| Formula | System | Method | Remark | Position of the +1/0 charge transition level relative to the valence-band maximum of 4H-SiC [eV] |
|---|---|---|---|---|
| C on Si's site near the interface of nitrided SiO2 on 4H-SiC(11-20) | 2.3 Å into the 4H-SiC from interface 1 | HISS | one site in one model; the same calculation in HSE06 missed its lab check | 0.02 |